Simulation summary

trigonal RhCoIO6 in P-31c, No. 163
functional: r2SCAN
nearest neighbours (I–O): 1.92 Å
nearest neighbours (Rh–O): 2.01 Å
nearest neighbours (Co–O): 2.12 Å

tetragonal CrFe2O4 in P41, No. 76
functional: r2SCAN+U
nearest neighbours (Fe–O): 1.88 Å
nearest neighbours (Cr–O): 1.97 Å

Y6RhZn in I4/mmm
functional: r2SCAN
nearest neighbours (Y–Rh): 3.01 Å
nearest neighbours (Y–Zn): 3.01 Å
nearest neighbours (Y–Y): 3.36 Å

orthorhombic C8H5NO4 in Pna21, No. 33
functional: r2SCAN+rVV10
nearest neighbours (C–H): 1.08 Å
nearest neighbours (C–O): 1.21 Å
nearest neighbours (O–N): 1.23 Å
nearest neighbours (C–C): 1.38 Å

triclinic TlN2O6 in P1, No. 1
functional: r2SCAN
nearest neighbours (N–O): 1.21 Å
nearest neighbours (Tl–O): 2.26 Å

monoclinic ScCs3Cl6 in C2/c, No. 15
functional: r2SCAN+rVV10
nearest neighbours (Sc–Cl): 2.48 Å
nearest neighbours (Cs–Cl): 3.34 Å

triclinic Li3V2H2P4O16 in P1, No. 1
functional: r2SCAN+U
nearest neighbours (H–O): 1.03 Å
nearest neighbours (P–O): 1.50 Å
nearest neighbours (V–O): 1.79 Å
nearest neighbours (Li–O): 1.91 Å

hexagonal Ta4FeS8 in P63/mmc, No. 194
functional: r2SCAN
nearest neighbours (Ta–S): 2.44 Å
nearest neighbours (Fe–S): 2.46 Å